GW (G0W0 from PBEsol) predicts that BeF2 (space group Fm-3m) has a computed minimum direct energy gap of 11.01 eV.
HSE06@PBE predicts that Hf2N2S (space group P-3m1) has a computed minimum direct energy gap of 3.078 eV.
HSE06@PBE gives AlYN2 (space group P3m1) (biaxial ε∥ = -2%, (0001) plane) a computed minimum direct energy gap of 3.927 eV.
HSE06@PBE gives B2NP (space group I-42d) (biaxial ε∥ = +0.5%, (110) plane) a computed minimum direct energy gap of 3.331 eV.